## Ba2Pd7Hg3O14 (barium palladium mercury oxide) (C2/m), +2.4% strain applied along the [001] axis
WC results
density of states within about 0.4 eV of the Fermi level: 0.196 states/eV per atom

## W2MoVS8 (tungsten molybdenum vanadium sulfide) (Pmm2)
rSCAN results
density of states within about 0.4 eV of the Fermi level: 0.222 states/eV per atom

## WZrSi2O8 (Pm)
BLYP results
density of states within about 0.4 eV of the Fermi level: 0.232 states/eV per atom

## LiPdGaCl6 (lithium palladium gallium chloride) (P-31c)
r2SCAN results
density of states within about 0.4 eV of the Fermi level: 0.496 states/eV per atom

## Mn2Rh2SbIn3 (Pm)
PBE results
density of states within about 0.4 eV of the Fermi level: 0.688 states/eV per atom
largest spin moment on one atom: 3.307 μB

## WMoNbO9 (tungsten molybdenum niobium oxide) (P4mm)
r2SCAN+rVV10 results
density of states within about 0.4 eV of the Fermi level: 0.321 states/eV per atom

## FeGeSi (Fmmm)
LDA results
density of states within about 0.4 eV of the Fermi level: 0.441 states/eV per atom
largest spin moment on one atom: 1.243 μB

## Si6Ge3CSn2 (Cm), under biaxial strain of -1.5% in the (001) plane
PBEsol results
density of states within about 0.4 eV of the Fermi level: 0.125 states/eV per atom

## Nb3Se4 (P63/m), on the lattice of Nb3Te4
WC results
density of states within about 0.4 eV of the Fermi level: 0.678 states/eV per atom

## LaRu4P12 (Im-3), -0.5% biaxial strain in the (001) plane
PBEsol results
remark: doubtful
density of states within about 0.4 eV of the Fermi level: 0.171 states/eV per atom

## WVO4 (tungsten vanadium oxide) (Pnc2)
LDA results
density of states within about 0.4 eV of the Fermi level: 0.640 states/eV per atom
spin polarisation near the Fermi level: -1.31 %
largest spin moment on one atom: 0.773 μB

## Pt8GeSi7 (Cm), +1% biaxial strain in the (010) plane
optB88-vdW results
density of states within about 0.4 eV of the Fermi level: 0.271 states/eV per atom
energy relative to the unstrained cell: 2.073 meV/atom
mean in-plane stress, positive in tension: 1.958 GPa

## CoAgAs4 (cobalt silver arsenide) (P21/c)
PBE results
density of states within about 0.4 eV of the Fermi level: 0.476 states/eV per atom

## Fe4Pt5Ni7 intermetallic (P-4m2), +1.5% [100]/[001] shear strain
PBEsol results
density of states within about 0.4 eV of the Fermi level: 0.901 states/eV per atom
spin polarisation near the Fermi level: -51.42 %
largest spin moment on one atom: 3.025 μB
energy relative to the unstrained cell: 1.119 meV/atom
shear stress: 1.968 GPa

## TiMo3S8 (P-6m2), -3% biaxial strain in the (0001) plane, other dimensions held
PBE+D3(BJ) results
remark: doubtful: the average over energy may be far from the value at the Fermi level itself, and can even change the other way
density of states within about 0.4 eV of the Fermi level: 0.145 states/eV per atom

## PtPd2Ni5Si8 (Pm), -4.5% biaxial strain in the (100) plane, other dimensions held
PBEsol results
density of states within about 0.4 eV of the Fermi level: 0.253 states/eV per atom
energy relative to the unstrained cell: 76.40 meV/atom
mean in-plane stress, positive in tension: -23.42 GPa